Formula; Symmetry; Case; Theory; Remark; Result
Rh; Fm-3m; (557) slab, non-reconstructed, misoriented from the (111) plane; LDA on rescaled PBEsol geometries; not checked against measurements; surface energy 2.86 J m⁻²
amorphous InGaZnO4 of low density (5.24 g/cm³); -; "Ga atom (bonded to 4 O; 3.78 Å from the defect) at interstitial H (charge -1; as H on metal; nearest metals In at 1.9 Å, In at 2.1 Å, Ga at 3.1 Å, Zn at 3.3 Å and Zn at 3.5 Å)"; DFT-r2SCAN; "such values missed their lab check; a learned potential made the glass; usually not the lowest form at this charge"; "C_Q (e²qQ/h) of ⁷¹Ga -14.2 MHz; asymmetry parameter of the nuclear quadrupole interaction 0.31"
clean Ru(0001) surface; -; reaction HfCpCl3 → Hf(C5H5)Cl2* + Cl* (HfCpCl3 = trichloro(cyclopentadienyl)hafnium), 1.01 nm² supercell; r2SCAN+rVV10; -; "d_TS(Hf–Cl) of the bond cleaved in the reaction 3.08 Å; TS imaginary frequency (lower bound) 39 cm⁻¹"
C-type Sc2O3; -; Vac_O center, lowest-energy configuration for each charge state; DFT-r2SCAN; "the supercell may bias an open shell's anisotropy; not checked against measurements"; "biaxial strain coefficient of the defect formation energy ((001) plane, tensile positive), lowest value over all orientations, charge state +1, Fermi energy at the valence-band edge -12 meV/%; (dE_f/dε_∥)_max over orientations, (001) biaxial strain, tension positive, q = +1, E_F = E_VBM -7 meV/%; lowest slope of formation energy vs. tensile strain among defect orientations, uniaxial stress along [110], charge +1, Fermi level at the valence band maximum -21 meV/%; max ∂E_form/∂ε for [110] uniaxial stress, tension positive, maximum taken over orientations, charge state q = +1, ε_F = VBM 13 meV/%"
ZnO:In (P6₃mc) with [In] = 5.9×10²⁰ cm⁻³ (1.39% of Zn sites); -; non-SOC calculation, ordered array of neutral impurities, host at its undoped r2SCAN lattice constants; TASK on r2SCAN geometries; not checked against measurements; "doped-to-undoped band velocity ratio at the Fermi surface, corrected for supercell band folding 0.99; band-unfolding weight on the Fermi surface 93 %; indium admixture in the band at the Fermi energy 5.8 %; projected weight of the undoped band on the atom to be replaced, at the Fermi surface 0.7 %"
tetragonal (P42/nmc) HfO2 with In on 6.25% of the cation sites and Ta on 6.25% of the cation sites; -; stress-free, one quasi-random Hf28In2Ta2O64 cell; DFT-HSE06; "the same calculation in r2SCAN+rVV10 missed its lab check; the tetragonal cell is distorted, and is tetragonal only on average"; "average low-frequency dielectric constant at constant strain 50.5; smallest principal component of the clamped static dielectric tensor 17.3; intermediate principal static dielectric constant at constant strain 38.1; largest principal static ε_r at constant strain 96.2"
the gas-phase dissociative ionization e⁻ + CF3CN → CF2CN⁺ + F + 2 e⁻; -; parent molecule: trifluoroacetonitrile; CCSD(T)//ωB97X-D3(BJ); -; thermochemical threshold E_th(0 K) 14.54 eV
dissociative electron capture by gaseous PO2Cl to give POCl⁻ and atomic oxygen; -; -; r2SCAN-D4//ωB97X-D3(BJ); not checked against measurements; thermochemical threshold E_th(0 K) 3.55 eV
amorphous indium zinc oxide with an atomic In:Zn ratio of 1:1; -; "In atom (neighbours O at 2.11, 2.11, 2.18 and 2.20 Å; H at 1.86 Å; nearest metal Zn at 3.03 Å; 1.86 Å from the defect) at an O vacancy holding one H (charge +1; as H on metal; the missing O was bonded to 2 In and 1 Zn; nearest metals Zn at 1.9 Å, In at 1.9 Å, In at 2.1 Å, Zn at 3.4 Å and Zn at 3.5 Å)"; HSE06 ΔSCF on r2SCAN geometries; "not checked against measurements; a learned potential made the glass; without the cell's charged background, about 0.2 eV higher per unit of positive charge"; ΔBE(In 3d) relative to the In mean in the defect-free film 0.37 eV
iridium silicide (IrSi); Pnma; Ir randomly substituted for Si, Si-site fraction 24%, overall site fraction 12.0/100, no phonons, direction-averaged; LDA + Kubo-Greenwood on PBEsol geometries; "not checked against measurements; part may come from the host's own distortion; many defects may have changed form on relaxing; a cell changed shape, which a film might not allow"; "ρ_res 200 μΩ·cm; residual electrical resistivity normalized by defect concentration 17 μΩ cm per % of sites"
clean W(110) surface; -; "reaction ZrCl4 → ZrCl3* + Cl* at a full inhibitor layer of (dimethylamino)trimethylsilane (bound by SiMe3(NMe2) → SiC5H14N* + ½ H2; 2.0 per nm²), 1.48 nm² supercell"; optB88-vdW//r2SCAN+rVV10; "not checked against measurements; the inhibitors move aside, over an unknown barrier"; reaction energy from the separated reactants to the adsorbed products -2.09 eV
gas-phase reaction MoCp(CO)2(NO) → MoCp(CO)(NO) + CO; -; -; a collision-limit estimate on r2SCAN-D4//PBE0-D3(BJ) with Lindemann falloff; "not checked against measurements; a ground state's spin is unsure"; log10 of an upper bound on the rate constant in s⁻¹ at 300 °C, in 100 Pa of N2 -3.5